First-principles data

| Crystal | Symmetry | System | Functional | Remark | Result |
|---|---|---|---|---|---|
| (0001)-oriented α-Al2O3 with a hydroxylated surface (15.3 bridging OH sites/nm²) | - | band of the O-H stretch of hydrogen-bonded OH bonded to two Al (mixed with the O-H stretch of weakly hydrogen-bonded OH bonded to two Al; one mode per cell) at the reacting site after the step O-H* + SiH2Cl2 → O-SiH2Cl* + HCl, 1.4 nm² supercell | PBEsol | the product may have lower forms | mean internuclear distance r of the bonds taking part in the stretch 0.973 Å |
| purple plague (AuAl2) | Fm-3m | S bound to the Au vacancy | RPBE on rescaled r2SCAN geometries | not checked against measurements; the lowest interstitial has a host atom off its site, which may take a high barrier to reach; in the undisturbed crystal it would dissolve less, bind to vacancies more strongly and perhaps move faster | log10 of the vacancy-to-host-atom ratio at which half of the sulfur is trapped at 100 °C -38.2; log10 of the vacancy-to-host-atom ratio at which half of the sulfur is trapped at 400 °C -21.5; log10 of the vacancy-to-host-atom ratio at which half of the sulfur is trapped at 800 °C -13.7 |
| amorphous In-Ga-Zn-O (In:Ga:Zn = 1:1:2) | - | O atom (bonded to 1 In and 2 Zn; to 2 In and 2 Zn without the defect; 2.14 Å from the defect) at an O vacancy (charge 0; the missing O was bonded to 1 In and 2 Zn; nearest metals Zn at 1.9 Å, Zn at 2.0 Å, Ga at 2.7 Å, In at 2.7 Å and Zn at 3.5 Å) | r2SCAN | such values missed their lab check; a learned potential made the glass | ¹⁷O quadrupolar coupling constant C_Q -2.81 MHz; η (EFG) 0.47 |
| zinc substituting for silicon near the interface of amorphous SiO2 on amorphous InGaZnO4 | - | interface 2, depth 5.7 Å into a-SiO2, 4 oxygen neighbors | HSE06 | one site in one model; includes a wider rearrangement of the stack; involves a charge at which the stack's own anions bond to each other; this method missed its lab check | effective correlation energy U_eff at charge state -1 -0.05 eV |
| HfZrO4 | Pc | La on Zr's site next to N on O's site, polar orthorhombic phase, Hf and Zr in alternate (001) planes, charge 0, at a 3-fold site of O, C1 symmetry | PBEsol at r2SCAN's lattice | - | N-O bond distance at the defect site 1.515 Å |
| GaN with 8.33% cation-site In doping in the layered-hexagonal (h-BN-type) phase, layers held planar | - | in-plane cell vectors of the wurtzite phase's (0001) plane scaled by -3% biaxial strain, one special quasi-random Ga44In4N48 cell | r2SCAN+rVV10 | not checked against measurements | film energy relative to the wurtzite-type film 687.4 meV per formula unit |
| diffusion of the pair of substitutional Sb and a vacancy on Si sites along the (011) twin boundary in MnP-type NiSi | - | - | RPBE | not checked against measurements | segregation energy referenced to the identical defect in bulk NiSi (negative values favor segregation) -0.24 eV |
| gallium zinc oxide (amorphous, 2 Ga per 1 Zn) | - | Zn atom (neighbours O at 1.88, 1.93 and 1.94 Å; nearest metal Ga at 2.84 Å; 2.52 Å from the defect) at an O vacancy (charge +1; the missing O was bonded to 2 Ga and 1 Zn; nearest metals Ga at 1.9 Å, Zn at 2.5 Å, Zn at 2.9 Å, Ga at 3.2 Å and Ga at 3.5 Å) | LAK on r2SCAN geometries | not checked against measurements; a learned potential made the glass; the isotropic part lacks core polarization; this form is never the stable one in HSE06 | isotropic part of the ⁶⁷Zn hyperfine interaction 16.7 MHz; smallest-magnitude principal value of the ⁶⁷Zn hyperfine tensor 13.3 MHz; intermediate-magnitude principal value of the ⁶⁷Zn hyperfine tensor 14.5 MHz; principal value of A(⁶⁷Zn) with the largest magnitude 22.4 MHz |
| monolayer MoS2 with F substituting for S at 1.4 per nm² | - | recoil ejection of F from the surface, fluorine at a depth of 0.27 Å from the slab's highest atom, attached through 3 F–Mo bonds, recoiling perpendicularly outward, 0 K, 1.40 nm² cell | r2SCAN molecular dynamics | not checked against measurements; the fragment may still share charge with the slab where its flight was stopped | est. post-escape outward K.E. of F (recoil energy 5.063 eV) 0.19 eV |
| gallium arsenide (GaAs) | - | Va_As–Zn_Ga center, charge +1, spin 1/2, about Cs symmetry, nucleus: As with 4 Ga at 2.45 to 2.47 Å, 2.45 Å from the atom with the most spin | HSE06 | this charge is never the stable one; the isotropic part lacks core polarization; in a test radical the isotropic part was over 25% off the all-electron value | ⁷⁵As isotropic hyperfine coupling constant a_iso 40.8 MHz; axial component T of the As-75 hyperfine tensor (A∥ = a_iso + 2T) 14.8 MHz |
| SiO2 on the polar faces of GaN | - | Ga atom (bonded to 3 N at 2.01 to 2.04 Å and 1 Si at 2.48 Å; 1.8 Å from the defect's centre; 0.5 Å into the GaN from the interface at the Ga face (0001) of GaN) at an O vacancy (charge 0; 0.7 Å into the amorphous SiO2 from the interface at the Ga face (0001) of GaN) in a stack | PBEsol ΔSCF on HSE06 geometries | atoms' shifts narrowly missed their lab check; one small model of the interface | Ga 2p XPS chemical shift relative to the average binding energy inside defect-free GaN -0.37 eV; gallium 2p chemical shift excluding final-state screening, referred to the average photoemission line inside the GaN without the defect -0.30 eV; Ga 2p CLS, final-state term (zero at the mean line inside defect-free GaN) -0.07 eV |
| F-terminated Si(100)-(2×1) (one F per dimer atom) | - | O atom (bonded to 2 Si of the surface; one of 2 alike) of reacted RuO4 (split into O2Ru (on Si) and 2 × O (on Si)), surface coverage 0.85 nm⁻² | HSE06 ΔSCF on r2SCAN+rVV10 geometries | not checked against measurements; other products may be lower | E_B(O 1s) − E_B(O 1s, O bonded to Ru in RuO4 gas) -1.58 eV |
| gaseous Ti(O)H2 | - | name: dihydridooxotitanium | ωB97M-V//ωB97X-D3(BJ) | - | EA_ad 1.80 eV |
| hydroxylated β-Ga2O3(010), with 5.8 terminal OH and 5.8 bridging OH per nm² | - | C atom (in C2H6GaO; bonded to 3 H and Ga) of the adsorbed product of the step O-GaMe2* + N2O → O-GaMe(OMe)* + N2 (earlier: GaMe3 binds at O-H and loses Me as CH4), coverage 0.73 per nm² | HSE06 ΔSCF on r2SCAN+rVV10 geometries | its lab check passed, but had no case like this; the product may have lower forms | C 1s core-level binding energy (CLBE, from the surface's pre-adsorption vacuum level, aligned to one measured peak) 289.73 eV |
| ordered Ga0.5Al0.5Sb | P-4m2 | point defect B_Ga, ordered phase of the alloy | HSE06 | - | single stable charge state of the dopant 0.00 e |
| one Cr atom on free-standing pristine graphene, at 2% biaxial tension | - | - | r2SCAN+rVV10 | this method missed its lab check | E_b at the lowest-energy site, relative to the free atom (positive = bound) 0.50 eV; transition-state energy for penetration relative to the free atom 7.13 eV; most favorable site energy measured from bulk chromium 3.25 eV; formation energy of the pass-through transition state, referenced to bulk Cr 10.88 eV |